When IrO4Ti in No. 65 is calculated with r2SCAN, the formation energy per atom is -2.07 eV per atom.